We ran LAK on r²SCAN geometries on an O atom (bonded to 2 Ga and 1 Zn; 3.52 Å from the defect) at an O vacancy (charge +2; the missing O was bonded to 4 Zn; nearest metals Zn at 2.3 Å, Zn at 2.5 Å, Zn at 2.7 Å, Zn at 2.7 Å and Ga at 3.3 Å) in amorphous Ga-Zn oxide (Ga:Zn = 1:1) (remark: such values missed their lab check; a learned potential made the glass) and found that its quadrupole coupling C_Q of ¹⁷O is 4.82 MHz.
When an O atom (bonded to 1 In and 2 Ga at 1.85 to 2.16 Å) (the lower in coupling of 2 such) in amorphous In-Ga-O with In:Ga = 1:2 (no defects, quench #6) is calculated with LAK on r²SCAN geometries (remark: such values missed their lab check; a learned potential made the glass), the quadrupole coupling C_Q of ¹⁷O is 3.06 MHz.
When an O atom (bonded to 1 Ga and 3 Zn; 3.89 Å from the defect) at an O vacancy (charge +2; the missing O was bonded to 1 Ga and 3 Zn; nearest metals Zn at 2.5 Å, Zn at 2.7 Å, Zn at 2.8 Å, Zn at 2.9 Å and Ga at 3.0 Å) in amorphous Ga-Zn-O with Ga:Zn = 1:2 is calculated with HSE06 on r²SCAN geometries (remark: such values missed their lab check; a learned potential made the glass; includes a lasting rearrangement of the glass), the quadrupole coupling C_Q of ¹⁷O is -3.67 MHz.
When an O atom (bonded to 2 In and 2 Zn at 2.02 to 2.10 Å) in amorphous phase of In-Ga-Zn-O with 3:1:1 cation stoichiometry (no defects, quench #5) is calculated with r²SCAN with semicore states (remark: such values missed their lab check; a learned potential made the glass), the quadrupole coupling C_Q of ¹⁷O is 2.19 MHz.
When an O atom (bonded to 1 In and 4 Zn; 3.39 Å from the defect) at interstitial H (charge -1; as a hydroxyl; nearest metals Zn at 2.3 Å, Zn at 2.3 Å, Zn at 2.5 Å, Zn at 2.6 Å and Zn at 2.8 Å) in amorphous phase of In-Ga-Zn-O with 2:1:3 cation stoichiometry is calculated with r²SCAN (remark: such values missed their lab check; a learned potential made the glass; metals trap two of the electrons, and in HSE06 such forms are almost never as stable as charge +1; includes a lasting rearrangement of the glass), the quadrupole coupling C_Q of ¹⁷O is 3.38 MHz and the field-gradient asymmetry η is 0.32.
We ran r²SCAN on an O atom (bonded to 4 Zn; 2.59 Å from the defect) at interstitial H (charge -1; as H on metal; nearest metals Zn at 1.8 Å, Zn at 1.8 Å, Zn at 2.6 Å, Zn at 2.8 Å and Zn at 2.8 Å) in amorphous Ga-Zn-O with Ga:Zn = 1:5 (remark: such values missed their lab check; a learned potential made the glass; usually not the lowest form at this charge) and found that its quadrupole coupling C_Q of ¹⁷O is -1.86 MHz and its field-gradient asymmetry η is 0.46.
We ran r²SCAN with semicore states on an O atom (bonded to 3 Ga at 1.82 to 2.03 Å) in amorphous phase of In-Ga-Zn-O with 1:4:1 cation stoichiometry (no defects, quench #4) (remark: such values missed their lab check; a learned potential made the glass) and found that its quadrupole coupling C_Q of ¹⁷O is -4.17 MHz.
When an O atom (bonded to 1 In, 1 Ga and 1 Zn; 3.92 Å from the defect) at an O vacancy holding one H (charge +1; as H on metal; the missing O was bonded to 1 In and 2 Zn; nearest metals Zn at 1.9 Å, Zn at 1.9 Å, In at 2.8 Å, Ga at 3.2 Å and Ga at 3.4 Å) in amorphous phase of In-Ga-Zn-O with 1:1:2 cation stoichiometry is calculated with r²SCAN (remark: such values missed their lab check; a learned potential made the glass), the quadrupole coupling C_Q of ¹⁷O is 5.43 MHz and the field-gradient asymmetry η is 0.33.
When an O atom (bonded to 1 In and 3 Zn at 2.02 to 2.23 Å) in amorphous In-Zn-O with In:Zn = 1:5 (no defects, quench #3) is calculated with r²SCAN with semicore states (remark: such values missed their lab check; a learned potential made the glass), the quadrupole coupling C_Q of ¹⁷O is 2.62 MHz.
When an O atom (bonded to 3 Ga; 3.11 Å from the defect) at interstitial H (charge -1; as a hydroxyl; nearest metals Ga at 2.3 Å, Ga at 2.6 Å, In at 2.7 Å, Ga at 2.8 Å and Ga at 3.1 Å) in amorphous In-Ga oxide (In:Ga = 1:5) is calculated with HSE06 on r²SCAN geometries (remark: such values missed their lab check; a learned potential made the glass; metals trap two of the electrons, and in HSE06 such forms are almost never as stable as charge +1), the quadrupole coupling C_Q of ¹⁷O is -5.73 MHz.
We ran r²SCAN on an O atom (bonded to 3 Ga; 3.84 Å from the defect) at interstitial H (charge +1; as a hydroxyl; nearest metals Ga at 2.4 Å, Ga at 2.4 Å, Ga at 2.8 Å, Ga at 3.0 Å and Ga at 3.3 Å) in am-Ga₂O₃ (remark: such values missed their lab check; a learned potential made the glass) and found that its quadrupole coupling C_Q of ¹⁷O is 5.58 MHz and its field-gradient asymmetry η is 0.22.
When an O atom (bonded to 2 In and 1 Ga; 3.83 Å from the defect) at an O vacancy holding one H (charge -1; as H on metal; the missing O was bonded to 3 In; nearest metals In at 1.8 Å, In at 2.3 Å, In at 2.5 Å, Zn at 2.9 Å and Ga at 3.0 Å) in amorphous phase of In-Ga-Zn-O with 2:3:1 cation stoichiometry is calculated with LAK on r²SCAN geometries (remark: such values missed their lab check; a learned potential made the glass; metals trap two of the electrons, and in HSE06 such forms are almost never as stable as charge +1), the quadrupole coupling C_Q of ¹⁷O is 4.71 MHz.
When an O atom (bonded to 2 Ga and 1 Zn; 3.32 Å from the defect) at an O vacancy (charge +2; the missing O was bonded to 2 Ga and 2 Zn; nearest metals Zn at 2.1 Å, Ga at 2.5 Å, Zn at 2.5 Å, Ga at 3.3 Å and Ga at 3.3 Å) in amorphous phase of In-Ga-Zn-O with 1:3:6 cation stoichiometry is calculated with LAK on r²SCAN geometries (remark: such values missed their lab check; a learned potential made the glass; includes a lasting rearrangement of the glass), the quadrupole coupling C_Q of ¹⁷O is 4.32 MHz.
When an O atom (bonded to 2 In and 2 Zn; 1.89 Å from the defect) at an O vacancy (charge +2; the missing O was bonded to 1 In, 1 Ga and 2 Zn; nearest metals Zn at 1.9 Å, Ga at 2.0 Å, Zn at 2.4 Å, In at 2.5 Å and Ga at 3.2 Å) in am-InGaZnO₄ is calculated with LAK on r²SCAN geometries (remark: such values missed their lab check; a learned potential made the glass), the quadrupole coupling C_Q of ¹⁷O is -2.53 MHz.
We ran r²SCAN on an O atom (bonded to 2 Ga and 1 Zn; to 2 Ga and 2 Zn without the defect; 3.46 Å from the defect) at interstitial H (charge -1; as H on metal; nearest metals Ga at 1.5 Å, Ga at 3.3 Å, Zn at 3.3 Å, Ga at 3.3 Å and Ga at 3.4 Å) in amorphous Ga-Zn oxide (Ga:Zn = 2:1) (remark: such values missed their lab check; a learned potential made the glass; usually not the lowest form at this charge; includes a lasting rearrangement of the glass) and found that its quadrupole coupling C_Q of ¹⁷O is 6.37 MHz and its field-gradient asymmetry η is 0.53.
We ran LAK on r²SCAN geometries on an O atom (bonded to 3 In at 2.08 to 2.14 Å) in amorphous In-Ga-O with In:Ga = 2:1 (no defects, quench #4) (remark: such values missed their lab check; a learned potential made the glass) and found that its quadrupole coupling C_Q of ¹⁷O is 2.07 MHz.
We ran LAK on r²SCAN geometries on an O atom (bonded to 4 In at 2.13 to 2.28 Å) (the higher in coupling of 2 such) in amorphous phase of In-Ga-Zn-O with 10:1:1 cation stoichiometry (no defects, quench #6) (remark: such values missed their lab check; a learned potential made the glass) and found that its quadrupole coupling C_Q of ¹⁷O is 1.29 MHz.
When an O atom (bonded to 4 In; 3.47 Å from the defect) at an O vacancy holding one H (charge -1; as H on metal; the missing O was bonded to 3 In and 1 Ga; nearest metals In at 2.1 Å, In at 2.2 Å, Ga at 2.5 Å, In at 2.7 Å and In at 3.6 Å) in amorphous In-Ga-O with In:Ga = 3:1 is calculated with LAK on r²SCAN geometries (remark: such values missed their lab check; a learned potential made the glass; it may ionize in a larger cell; metals trap two of the electrons, and in HSE06 such forms are almost never as stable as charge +1), the quadrupole coupling C_Q of ¹⁷O is -0.80 MHz.
When an O atom (bonded to 2 In and 1 Ga; 3.55 Å from the defect) at an O vacancy holding two H (charge +2; as one H on metal and a hydroxyl; the missing O was bonded to 2 In and 2 Ga; nearest metals Ga at 2.0 Å, In at 2.3 Å, Ga at 2.3 Å, In at 3.0 Å and In at 3.3 Å) in amorphous In-Ga-O with In:Ga = 1:1 is calculated with r²SCAN (remark: such values missed their lab check; a learned potential made the glass), the quadrupole coupling C_Q of ¹⁷O is 6.28 MHz and the field-gradient asymmetry η is 0.19.
We ran r²SCAN on an O atom (bonded to 2 In and 2 Zn; 3.37 Å from the defect) at an O vacancy holding one H (charge +1; as H on metal; the missing O was bonded to 1 Ga and 3 Zn; nearest metals Zn at 2.0 Å, Zn at 2.2 Å, Ga at 2.3 Å, Zn at 2.7 Å and Zn at 3.3 Å) in amorphous In-Ga-Zn oxide (In:Ga:Zn = 2:1:2) (remark: such values missed their lab check; a learned potential made the glass) and found that its quadrupole coupling C_Q of ¹⁷O is -1.19 MHz and its field-gradient asymmetry η is 0.84.
When an O atom (bonded to 2 Ga and 2 Zn at 1.88 to 2.14 Å) in amorphous phase of In-Ga-Zn-O with 1:2:1 cation stoichiometry (no defects, quench #5) is calculated with r²SCAN with semicore states (remark: such values missed their lab check; a learned potential made the glass; the sign means little, as η is near 1), the quadrupole coupling C_Q of ¹⁷O is 1.79 MHz.
When an O atom (bonded to 3 In and 1 Zn; 2.71 Å from the defect) at an O vacancy holding two H (charge +2; as one H on metal and a hydroxyl; the missing O was bonded to 2 In and 2 Zn; nearest metals Zn at 1.9 Å, In at 2.1 Å, Zn at 2.6 Å, In at 3.0 Å and In at 3.6 Å) in amorphous In-Zn-O with In:Zn = 1:1 is calculated with r²SCAN (remark: such values missed their lab check; a learned potential made the glass), the quadrupole coupling C_Q of ¹⁷O is -1.29 MHz and the field-gradient asymmetry η is 0.60.
When an O atom (bonded to 3 Ga; 3.22 Å from the defect) at an O vacancy (charge +2; the missing O was bonded to 3 Ga; nearest metals Ga at 2.0 Å, Ga at 2.1 Å, Ga at 2.7 Å, Ga at 2.9 Å and Ga at 3.3 Å) in amorphous Ga-Zn-O with Ga:Zn = 5:1 is calculated with LAK on r²SCAN geometries (remark: such values missed their lab check; a learned potential made the glass; includes a lasting rearrangement of the glass), the quadrupole coupling C_Q of ¹⁷O is 5.37 MHz.
When an O atom (bonded to 1 In and 3 Zn; 3.71 Å from the defect) at an O vacancy (charge +2; the missing O was bonded to 4 Zn; nearest metals Zn at 2.0 Å, Zn at 2.4 Å, Zn at 2.8 Å, Zn at 2.8 Å and Zn at 3.1 Å) in amorphous In-Zn-O with In:Zn = 1:2 is calculated with HSE06 on r²SCAN geometries (remark: such values missed their lab check; a learned potential made the glass; includes a lasting rearrangement of the glass; the sign means little, as η is near 1), the quadrupole coupling C_Q of ¹⁷O is -2.65 MHz.
When an O atom (bonded to 4 In; 3.62 Å from the defect) at interstitial H (charge -1; as a hydroxyl; nearest metals In at 2.6 Å, In at 2.7 Å, In at 2.8 Å, In at 2.8 Å and In at 2.9 Å) in am-In₂O₃ is calculated with r²SCAN (remark: such values missed their lab check; a learned potential made the glass; metals trap two of the electrons, and in HSE06 such forms are almost never as stable as charge +1; includes a lasting rearrangement of the glass), the quadrupole coupling C_Q of ¹⁷O is -1.83 MHz and the field-gradient asymmetry η is 0.36.
We ran HSE06 on r²SCAN geometries on an O atom (bonded to 2 In and 1 Ga; 3.47 Å from the defect) at an O vacancy holding two H (charge 0; as two H on metals; the missing O was bonded to 3 In; nearest metals In at 1.9 Å, In at 2.1 Å, In at 2.3 Å, In at 3.1 Å and Ga at 3.4 Å) in amorphous phase of In-Ga-Zn-O with 2:1:1 cation stoichiometry (remark: such values missed their lab check; a learned potential made the glass) and found that its quadrupole coupling C_Q of ¹⁷O is 5.27 MHz.
We ran HSE06 on r²SCAN geometries on an O atom (bonded to 2 Ga and 1 Zn; 3.21 Å from the defect) at an O vacancy holding one H (charge -1; as H on metal; the missing O was bonded to 2 Ga and 1 Zn; nearest metals Ga at 1.5 Å, Ga at 1.7 Å, Zn at 2.3 Å, Ga at 3.2 Å and Ga at 3.3 Å) in amorphous In-Ga-Zn oxide (In:Ga:Zn = 1:3:2) (remark: such values missed their lab check; a learned potential made the glass; metals trap two of the electrons, and in HSE06 such forms are almost never as stable as charge +1) and found that its quadrupole coupling C_Q of ¹⁷O is 4.78 MHz.
We ran HSE06 on r²SCAN geometries on an O atom (bonded to 3 In and 1 Zn; 2.47 Å from the defect) at two interstitial H from a split H2 (charge 0; as one H on metal and a hydroxyl; the metals nearest to either H are Zn at 1.7 Å, Zn at 1.8 Å, In at 2.7 Å, Zn at 2.7 Å and Zn at 2.7 Å) in amorphous In-Ga-Zn oxide (In:Ga:Zn = 5:1:6) (remark: such values missed their lab check; a learned potential made the glass) and found that its quadrupole coupling C_Q of ¹⁷O is 3.44 MHz.
We ran r²SCAN with semicore states on an O atom (bonded to 2 In, 1 Ga and 1 Zn at 2.00 to 2.24 Å) in amorphous phase of In-Ga-Zn-O with 4:1:1 cation stoichiometry (no defects, quench #6) (remark: such values missed their lab check; a learned potential made the glass) and found that its quadrupole coupling C_Q of ¹⁷O is -3.18 MHz.
We ran r²SCAN on an O atom (bonded to 2 In and 1 Ga; to 3 In and 1 Ga without the defect; 2.78 Å from the defect) at an O vacancy with one H 2.5 Å away (charge -1; as H on metal; the missing O was bonded to 3 In and 1 Zn; the metals nearest to the vacant site are In at 1.6 Å, In at 1.8 Å, Zn at 2.7 Å, In at 2.7 Å and In at 3.3 Å) in amorphous phase of In-Ga-Zn-O with 5:1:3 cation stoichiometry (remark: such values missed their lab check; a learned potential made the glass; metals trap two of the electrons, and in HSE06 such forms are almost never as stable as charge +1) and found that its quadrupole coupling C_Q of ¹⁷O is 4.95 MHz and its field-gradient asymmetry η is 0.57.
When an O atom (bonded to 1 In, 1 Ga and 1 Zn; 3.51 Å from the defect) at an O vacancy (charge +2; the missing O was bonded to 1 In and 2 Ga; nearest metals Ga at 1.9 Å, Ga at 2.1 Å, In at 2.1 Å, In at 3.3 Å and Ga at 3.5 Å) in amorphous In-Ga-Zn oxide (In:Ga:Zn = 3:2:1) is calculated with LAK on r²SCAN geometries (remark: such values missed their lab check; a learned potential made the glass; includes a lasting rearrangement of the glass), the quadrupole coupling C_Q of ¹⁷O is 3.10 MHz.
When an O atom (bonded to 3 In at 2.06 to 2.20 Å) in amorphous In-Zn-O with In:Zn = 5:1 (no defects, quench #3) is calculated with r²SCAN with semicore states (remark: such values missed their lab check; a learned potential made the glass), the quadrupole coupling C_Q of ¹⁷O is 3.95 MHz.